1. HfN [Fm-3m], Mo on Hf's site at the coherent twin boundary through the cations on (111): r2SCAN meta-GGA Bader charge on Mo at the site closest to the fault plane 0.95 e, nearest-neighbour distance of Mo at the site closest to the fault plane 2.30 Å, net atomic charge of Mo from Bader analysis, far from the fault 1.00 e, shortest interatomic distance to Mo at a site far from the fault 2.31 Å, ΔV_rel at a site remote from the fault plane -2.2 Å3
2. Au [Fm-3m], Mo migration by the vacancy mechanism, on Au's site, paired with a vacancy of Au: r2SCAN meta-GGA net Bader charge of the Mo atom in the transition state 1.02 e, magnetic moment of Mo at the transition state 3.10 μB, relaxation volume at the saddle point -2.5 Å3, closest Mo-Au contact in the saddle-point configuration 2.71 Å
3. an extra Mo atom in densified amorphous SiO2, charge +1, mean over cells: r2SCAN meta-GGA (remark: the glass is a bond-switching model) Bader net charge q_B of Mo at the initial site of the migration path 1.20 e, M_tot (initial state of migration) 4 μB, d_NN(Mo) in the initial state of migration 2.08 Å, initial-state strain energy of the glass matrix for migration 3.19 eV
4. amorphous HfAl2O5 with one added Mo atom, charge +3, mean over cells: r2SCAN meta-GGA (remark: a learned potential made the glass) Bader net charge q_B of Mo at the initial site of the migration path 1.89 e, M_tot (initial state of migration) 3 μB, d_NN(Mo) in the initial state of migration 2.05 Å, initial-state strain energy of the glass matrix for migration 4.68 eV